Q: What does scalar-relativistic r2SCAN give for the lithium–xenon neutral-atom pair in isolation (lowest electronic state found, positive if the Xe end is positive)?
A: The dipole moment at a separation of 0.35 Å is 2.82 D, the dipole moment at a separation of 0.4 Å is 3.26 D, the dipole moment at a separation of 0.45 Å is 3.43 D, the dipole moment at a separation of 0.5 Å is 3.29 D, the dipole moment at a separation of 0.6 Å is -0.05 D and the dipole moment at a separation of 0.7 Å is 0.14 D.